Formula & Space group & System & Functional & Mean distance from Si to 4 Si neighbours (for the defect's Si) [Å] \\
\hline
4H-SiC & P6$_{3}$mc, hexagonal & Cl atom occupying a C lattice site complexed with antisite Si on the C sublattice (ClC–SiC), 4H, q = +2, Cs symmetry & HSE06 at r²SCAN's lattice & 2.143 \\